1. GaCoY (P-62m, hexagonal): DFT (r2SCAN) atomic volume 17.8 Å³/atom
2. TaAu2CuSe4 (P-42m, tetragonal): r2SCAN+D4 net spin moment 0.00 μ_B/atom
3. FeMg3S4 (Pm-3m, cubic): DFT (r2SCAN) atomic volume 17.1 Å³/atom
4. Al2Zn2Ba (I4/mmm, tetragonal): DFT (r2SCAN) heat of formation -0.28 eV/atom
5. Ta7N9 (P-6): DFT (PBE) heat of formation -1.09 eV/atom
6. CrIn2Te4 (I4/m, tetragonal): DFT (r2SCAN) net spin moment 0.00 μ_B/atom
7. PtY2Li (Fm-3m, cubic): DFT (r2SCAN) Fermi-level density of states normalized to its average on the fuller side 0.90, average density of states on the fuller side 0.88 per eV per atom
8. AlNaSi3O8 (P2, monoclinic): DFT (r2SCAN) net spin moment 0.00 μ_B/atom